{"formula": "PtAgF6", "sg": "P-1", "xc": "r2SCAN meta-GGA", "elastic modulus c24 [GPa]": -8.2, "elastic modulus c25 [GPa]": 6.1, "elastic modulus c26 [GPa]": 1.0, "elastic modulus c34 [GPa]": 4.5, "elastic modulus c35 [GPa]": 1.3, "elastic modulus c36 [GPa]": 1.2}
{"formula": "NiZr6Cl15", "sg": "Im-3m", "xc": "r2SCAN meta-GGA", "elastic modulus c11 [GPa]": 73.7, "elastic modulus c12 [GPa]": 12.4, "elastic modulus c44 [GPa]": 16.0}
{"formula": "Pd2Ni2TiZrHfAs4", "sg": "Pm", "xc": "r2SCAN meta-GGA", "elastic modulus c44 [GPa]": 71.2, "elastic modulus c55 [GPa]": 56.5, "elastic modulus c66 [GPa]": 71.9, "elastic modulus c15 [GPa]": 6.1, "elastic modulus c25 [GPa]": 0.7, "elastic modulus c35 [GPa]": 4.2}
{"formula": "Ba2Sn2Bi", "sg": "Cmmm", "xc": "r2SCAN+rVV10", "elastic modulus c11 [GPa]": 71.1, "elastic modulus c12 [GPa]": 25.1, "elastic modulus c13 [GPa]": 19.8, "elastic modulus c22 [GPa]": 84.8, "elastic modulus c23 [GPa]": 13.3, "elastic modulus c33 [GPa]": 53.5}
{"formula": "La4Pt5Au2", "sg": "P2/m", "xc": "r2SCAN meta-GGA", "elastic modulus c11 [GPa]": 119, "elastic modulus c12 [GPa]": 68.5, "elastic modulus c13 [GPa]": 77.3, "elastic modulus c22 [GPa]": 137, "elastic modulus c23 [GPa]": 84.0, "elastic modulus c33 [GPa]": 151}
{"formula": "Ca4MgIr", "sg": "C2/c", "xc": "r2SCAN meta-GGA", "remark": "elastically unstable", "elastic modulus c44 [GPa]": 6.3, "elastic modulus c55 [GPa]": 11.4, "elastic modulus c66 [GPa]": -7.9, "elastic modulus c15 [GPa]": 2.3, "elastic modulus c25 [GPa]": 2.1, "elastic modulus c35 [GPa]": -6.7}
{"formula": "GaZnBaF7", "sg": "P2_1/c", "xc": "r2SCAN meta-GGA", "elastic modulus c44 [GPa]": 33.1, "elastic modulus c55 [GPa]": 32.8, "elastic modulus c66 [GPa]": 20.0, "elastic modulus c15 [GPa]": 10.6, "elastic modulus c25 [GPa]": 7.0, "elastic modulus c35 [GPa]": 4.4}
{"formula": "SnMgBaTe3", "sg": "P2_1/m", "xc": "r2SCAN+rVV10", "elastic modulus c11 [GPa]": 38.6, "elastic modulus c12 [GPa]": 25.4, "elastic modulus c13 [GPa]": 5.5, "elastic modulus c22 [GPa]": 59.5, "elastic modulus c23 [GPa]": 8.2, "elastic modulus c33 [GPa]": 45.7}